Simulation summary

H/InN(000-1), reaction In(CH3)3(g) + H* → In(CH3)2* + CH4(g) (exchange with a surface group; the molecule's C atom bonds to the surface group's H atom, and the rest of the molecule stays on the surface) at a surface N atom, three-quarters of the surface atoms H-terminated, A = 1.30 nm² per cell; r2SCAN+rVV10; Bader charge of the reacting N atom at the transition state -1.48 e; Bader charge of the reacting H atom at the transition state 0.35 e; Bader charge of the reacting In atom at the transition state 1.35 e; Bader charge of the reacting C atom at the transition state -0.37 e
(0001)-oriented beta-Si3N4 with surface concentrations of 6.0 NH2/nm2 and 6.0 NH/nm2, reaction N-H* + Ge(OEt)4 → N-Ge(OEt)3* + EtOH (first ligand exchange), 1.50 nm² supercell; r2SCAN+rVV10 (remark: charges from the smooth valence density); Bader charge on the reacting N atom in the transition state -1.71 e; Bader charge on the reacting H atom in the transition state 0.55 e; Bader charge on the reacting Ge atom in the transition state 2.38 e; Bader charge on the reacting O atom in the transition state -1.20 e